At the r2SCAN level, a stack of pseudomorphic Si on Si0.75Ge0.25(001) (interface 1) (remark: not checked against measurements) shows a conduction band offset (CBM of Si less that of Si0.75Ge0.25) of -0.20 eV. At the HSE06 on r2SCAN+rVV10 geometries level, a monolayer of InSe atop a polar Al₂Te₃ monolayer isostructural with α-In₂Se₃ (1×1 on 1×1 cells, the polar layer strained to fit, the polar layer's dipole away from InSe, which lies on its sixfold side) (remark: not checked against measurements) shows a conduction band offset (InSe's edge minus the polar layer's) of 0.470 eV and a conduction band edge of InSe relative to the vacuum below the polar layer of -2.563 eV. At the optB86b-vdW level, a monolayer of MoS₂ atop a polar Al₂Se₃ monolayer isostructural with α-In₂Se₃ (2×2 on √3×√3 cells, rotated by 30°, the polar layer strained to fit, the polar layer's dipole towards MoS2, which lies on its fourfold side) (remark: not checked against measurements) shows a conduction band offset (MoS2's edge minus the polar layer's) of -1.410 eV and a conduction band edge of MoS2 relative to the vacuum below the polar layer of -6.032 eV. According to rev-vdW-DF2 with spin-orbit coupling, a GaS monolayer on a polar α-In₂Se₃ monolayer (2×2 on √3×√3 cells, rotated by 30°, the polar layer strained to fit, the polar layer's dipole away from GaS, which lies on its sixfold side) (remark: not checked against measurements) has a conduction band offset (GaS's edge minus the polar layer's) of 1.805 eV and a conduction band edge of GaS relative to the vacuum below the polar layer of -2.950 eV. According to TASK, pseudomorphically strained In₀.₅Ga₀.₅P layer on GaAs(001) (interface 1) (remark: the alloy is an ordered stand-in; not checked against measurements) has a conduction band offset (CBM of In0.5Ga0.5P less that of GaAs) of 0.23 eV. At the HISS level, a stack of pseudomorphic GaP on Si(001) (interface 2) (remark: not checked against measurements) shows a conduction band offset (CBM of GaP less that of Si) of 0.31 eV.